Computed values

| compound | space group | experiment | theory | result |
|---|---|---|---|---|
| zinc-blende gallium(III) arsenide | - | band gap 1.35 eV (cubic) | DD-RSH-CAM with spin-orbit coupling | calculated band gap 1.42 eV |
| orthorhombic Re₃Ti₅Sr₆Ba₂O₂₄ | #35 | - | r2SCAN+U | volume 12.4 Å³/atom |